According to OFR2, a neutral O interstitial in Tl4ZrTe4 in C2/m (27-atom cell, from the pure elements) (remark: doubtful: it includes the strain energy of another functional's geometry) has a ΔEf of -2.09 eV. At the r2SCAN meta-GGA level, Ga2Al3 in R-3m shows a volume of 16.4 A^3/atom. At the r2SCAN meta-GGA level, a Li-on-Cu substitution (site 2 of 5) in NiAg2Cu5 in R3m (with 20% lithium) shows a lattice parameter a of 2.662 Å, a cell parameter along the c axis of 51.51 Å, a ⟨dNN⟩ (dopant site, 12-fold coordination) of 2.632 Å and a lattice volume change on a per-atom basis of 2.084 %. According to HSE06 hybrid DFT, the (100) surface of Mg5Au3 in I4/mcm (10.6 Å film) has a work function Φ of 3.92 eV. According to SOGGA, a Cd-on-In substitution in InAu2Bi in Pmmn (site fraction 1/8) has an electronic density of states near the Fermi level (within about 0.4 eV) of 0.374 states/eV per atom. At the MS-B86bl level, Ti5Sb3 in I4/mcm shows an electronic density of states near the Fermi level (within about 0.4 eV) of 0.936 states/eV per atom. At the DFT-LDA level, a (11-20)-oriented Ni2SnSb surface in P-6m2 (film thickness 9.8 Å) shows a work function Φ of 4.89 eV. According to r²SCAN+D3(BJ), a Rh-on-Mo substitution in 3R-MoS2 in R3m (with 5% rhodium) has a calculated widest DOS gap near the Fermi level EF of 0.351 eV and a calculated energy separation between the highest filled and lowest empty states of 0.351 eV. At the DFT (PBEsol) level, a (11-20)-oriented TiTa2NbMo4 surface in R-3m (film thickness 4.5 Å) shows an electronic density of states near the Fermi level (within about 0.2 eV) of 1.312 states/eV per atom. At the WC level, the (110) surface of TiSnS4 in Imma (10.0 Å film) shows a calculated E_gap of 0.85 eV. According to HISS, Cd2Zn2S3Se in R3m has a calculated widest DOS gap near the Fermi level EF of 2.634 eV and a calculated energy separation between the highest filled and lowest empty states of 2.634 eV. At the r²SCAN+SOC level, a (110)-oriented Ti2NbIn surface in P4/mmm (film thickness 9.4 Å) shows an electronic density of states near the Fermi level (within about 0.2 eV) of 1.264 states/eV per atom. According to vdW-DF3-opt1, Cs4OBr2 in I4/mmm (remark: doubtful) has an orientationally averaged effective hole mass (harmonic average) of 1.041 mₑ. At the SCAN level, Mg2Ga4SnGeN8 in Amm2 shows a strong-absorption onset (α = 10 μm⁻¹) of 3.384 eV, an optical reflectance for 589 nm light of 18.73 %, an optical constant n at 589 nm of 2.512, an imaginary part of the refractive index at 589 nm of 0.173, an optical constant n at 193 nm of 2.518 and an imaginary part of the refractive index at 193 nm of 1.233. According to r2SCAN meta-GGA, Mg3ZnIn2 in P4/mmm has a volume of 20.9 A^3/atom. According to r2SCAN meta-GGA, a Pb-on-As substitution in CdAs2 in I4122 (site fraction 1/16) has an energy of substitution of 1.27 eV.